Computed values

Ca2Ru2GaSi in P4mm, No. 99 was studied in HSE, where its volume equals 20.7 Å³/atom.